DFT results

formula, symmetry, case, method, remark, energy of the lowest plasmon for the best-conducting or the mean polarisation [eV]
InTi2Si2N5, "R-3m, No. 166", -, "r²SCAN+rVV10, for the best-conducting or the mean polarisation", -, 2.99
MgGe, "P4/mmm, No. 123", -, "r²SCAN, for the best-conducting or the mean polarisation", -, 14.67
ScCo2Al, "Fm-3m, No. 225", -, "r²SCAN, for the best-conducting or the mean polarisation", above a zero of ε1 at 1.13 eV that is too damped to count, 16.05
Sc2Cr3Si4, "Pnma, No. 62", "wavelength: 250, thickness: 10", "r²SCAN, for the best-conducting or the mean polarisation", above a zero of ε1 at 3.59 eV that is too damped to count, 18.96
Mg4Al4Si3, "Immm, No. 71", "wavelength: 300, thickness: 10", "PBEsol, for the best-conducting or the mean polarisation", -, 14.47
NaCd3Sn, I4/mmm, "wavelength: 1550, thickness: 10", "r²SCAN, for the best-conducting or the mean polarisation", -, 9.34
CaAuIn2, Cmcm, -, "r²SCAN+rVV10, for the best-conducting or the mean polarisation", -, 11.54
NaCu2S2, "R3m, No. 160", "wavelength: 633, thickness: 10", "r²SCAN, for the best-conducting or the mean polarisation", -, 1.90